Calculated properties

Within HSE06, phosphorus substituting for boron (P(B)) in zinc-blende boron monoarsenide is found to have a highest stable charge of 2 e and a lowest stable charge of 0.00 e. Within DD-RSH-CAM, interstitial Na in zinc-blende GaP (F-43m) (remark: a lower state may be missing; this method missed its lab check) is found to have a highest stable charge of 1 e and a lowest stable charge of 0.00 e. Within DD-RSH-CAM, B on Zn's site in ZnInGaO4 (R3m) (remark: a further charge may be stable; this method missed its lab check) is found to have a highest stable charge of 1 e and a lowest stable charge of 0.00 e. Interstitial P in HfZrO4 (Cmmm) was studied in r²SCAN with HSE06 band edges (remark: a lower state may be missing; a further charge may be stable), where its highest stable charge equals 5 e and its lowest stable charge equals -5 e. Within HSE06, boron substituting for aluminum (B(Al)) in α-aluminum(III) oxide (R-3c) (remark: a charge may not be stable; the carriers may be the host's own; a further charge may be stable) is found to have a highest stable charge of 3 e. Interstitial Zn in α-quartz GeO2 (P3121) was studied in r²SCAN with HSE06 band edges (remark: a further charge may be stable; a lower state may be missing), where its highest stable charge equals 2 e and its lowest stable charge equals 0.00 e. Within HSE06, O on Si's site in diamond cubic Si (Fd-3m) (remark: a further charge may be stable) is found to have a highest stable charge of 0.00 e and a lowest stable charge of -1 e. Within DD-RSH-CAM, copper substituting for lithium (Cu(Li)) in rhombohedral lithium metaniobate (R3c) (remark: the carriers may be the host's own; a charge may not be stable; a further charge may be stable; this method missed its lab check) is found to have a highest stable charge of 4 e. Within HSE06, niobium substituting for silicon (Nb(Si)) in GeSi3 (P-4m2) (ordered alloy, 2g site coordinated by 2 Si and 2 Ge, mean distance 2.38 Å) (remark: this method missed its lab check) is found to have a highest stable charge of 1 e and a lowest stable charge of -1 e. Scandium substituting for carbon (Sc(C)) in 3C-carborundum (F-43m) was studied in DD-RSH-CAM (remark: a charge may not be stable; this method missed its lab check), where its highest stable charge equals 4 e. Rhenium substituting for indium (Re(In)) in indium monophosphide was studied in DD-RSH-CAM (remark: a charge may not be stable), where its highest stable charge equals 2 e. Within HSE06, Ba on Zr's site in ZrO2 (P42/nmc) (remark: a further charge may be stable) is found to have a highest stable charge of 0.00 e and a lowest stable charge of -2 e.